Calculated properties

Nb2Cu (I4/mcm) by PET-MAD-S 1.6 (machine-learned potential) => enthalpy of formation 0.08 eV atom⁻¹
Ti3Ru (P4/mmm, #123) by PBEsol => enthalpy of formation -0.36 eV atom⁻¹
Sc2HfIr2 (P-3m1, #164) by PBEsol => enthalpy of formation -0.82 eV atom⁻¹
SrIrRhO6 (P312, #149) by LDA (remark: doubtful: it includes the strain energy of another functional's geometry) => enthalpy of formation -1.70 eV atom⁻¹